| crystal | symmetry | system | theory | remark | result |
|---|---|---|---|---|---|
| MnZn | Pm-3m | biaxially strained by -1% in the (110) plane | DFT (r2SCAN) | doubtful | E_strain 1.873 meV per atom; average of the two in-plane principal stresses (tension taken as positive) -2.216 GPa |
| Si4CGe3 | Amm2 | -1% axial strain in the [010] direction | MACE-MPA-0 (machine-learned potential) | - | E_strain 0.634 meV per atom; stress along the uniaxial loading direction (positive for tension) -1.104 GPa |
| HfNiSi2 | Pmn2_1 | +1.5% axial strain in the [100] direction | MACE-MPA-0 (machine-learned potential) | - | E_strain 1.541 meV per atom; stress along the uniaxial loading direction (positive for tension) 2.287 GPa |
| CaCuP | P6_3/mmc | (0001)-plane biaxial strain: +1%, cell clamped out of plane | SevenNet-0 (machine-learned potential) | - | E_strain 2.497 meV per atom; average of the two in-plane principal stresses (tension taken as positive) 2.108 GPa |
| CdMnTe2 | R3m | -2.25% axial strain in the [11-20] direction | SevenNet-0+D3(BJ) (machine-learned potential) | not the ground state | E_strain 0.935 meV per atom; stress along the uniaxial loading direction (positive for tension) -0.464 GPa |
| W3S5Te | - | two-dimensional crystal, +0.75% in-plane biaxial strain | PET-OMat-S (machine-learned potential) | - | E_strain 1.535 meV per atom; average in-plane stress (tensile positive) 1.079 N/m |
| Be12Ta | I4/mmm | +1.5% biaxial strain in the (100) plane | CHGNet 0.3.0 (machine-learned potential) | - | E_strain 2.118 meV per atom; average of the two in-plane principal stresses (tension taken as positive) 2.605 GPa |
| cubic BAs | F-43m | +1% biaxial strain in the (001) plane | GFN1-xTB (tight binding) | - | E_strain 2.574 meV per atom; average of the two in-plane principal stresses (tension taken as positive) 3.101 GPa |